| formula | space group | functional | electron effective mass m* [m_0] |
|---|---|---|---|
| In₃PO₇ | R3m | DFT-PBEsol | 0.28 |
| Au₅YBa₂S₆ | C2/m | DFT-PBEsol | 0.41 |
| Mg₂BaO₃ | P-3m1 | DFT-PBEsol | 0.58 |
| HgCd₄S₄Se | R3m | WC | 0.07 |